Computed values

## Ga3PAs2 in P3m1, No. 156
PBEsol results
calculated widest gap near the Fermi level: 0.749 eV
calculated gap between filled and empty levels: 0.749 eV

## V2SiO5 in I4_1/amd, No. 141, Al dopant on a Si site, 1 out of 4
r2SCAN results
net spin moment of the cell: 15 μB
largest spin moment on one atom: 1.568 μB

## CaGeSeO6 in P312, No. 149, (11-20) surface, slab thickness = 7.3 Å
PBEsol results
ionization potential: 7.16 eV

## Co4ZnAl5 in P4/mmm, No. 123, (110) surface, slab thickness = 8.0 Å
vdW-DF results
density of states within about 0.2 eV of the Fermi level: 0.636 states/eV per atom

## VAu in P4/nmm, No. 129, neutral Au-on-vanadium antisite defect, calculated in a cell of 32 atoms
r2SCAN results
mean outward shift of the defect site's first shell of neighbours: 0.085 Å
largest shift of a host atom: 0.118 Å

## PtCu in I4_1/amd, No. 141, (001) surface, slab thickness = 20.9 Å
TM results
work function: 5.39 eV

## TaOCl2Br in C2/m, neutral O vacancy, 30-atom cell
r²SCAN+rVV10 results
calculated widest gap near the Fermi level: 1.646 eV
calculated gap between filled and empty levels: 0.491 eV

## Hf2Zr3TiN6 in C2/m, Sc substituting for Hf, 1 in 6
HSE06 results
substitution energy: -0.79 eV

## Nb4Se7S in P3m1
r²SCAN-L results
density of states within about 0.4 eV of the Fermi level: 0.564 states/eV per atom

## Hf2NbCN2 in I4mm, No. 107, (110) surface, slab thickness = 6.7 Å
r2SCAN results
mean distance to the nearest neighbour: 2.179 Å
distance between the film's outermost nuclei: 4.733 Å
shortest distance between two atoms: 2.030 Å

## BaIn4Sb2 in C2/m, No. 12
HSE06 results
density of states within about 0.4 eV of the Fermi level: 0.253 states/eV per atom

## Ag5Sn in Cmmm, No. 65
r²SCAN+D3(BJ) results
density of states within about 0.2 eV of the Fermi level: 0.276 states/eV per atom

## Y4SiAs2Se in I-4m2, (100) surface, 11.5 Å film
LDA results
remark: doubtful: it includes the strain energy of another functional's geometry
surface energy: 0.92 J/m²

## CaPdIn2 in Cmcm, No. 63
MACE-MPA-0 (machine-learned potential) results
remark: without LO-TO splitting
top optical phonon: 160 cm⁻¹

## Sc3BC3 in P4/mmm, No. 123, (110) surface, slab thickness = 4.7 Å
LDA results
remark: doubtful: it includes the strain energy of another functional's geometry
surface energy: 1.49 J/m²

## NbCo in P63/mmc, (10-10) surface, 4.3 Å film
BEEF-vdW results
density of states within about 0.2 eV of the Fermi level: 1.336 states/eV per atom
spin polarisation near the Fermi level: -16.00 %
largest spin moment on one atom: 0.874 μB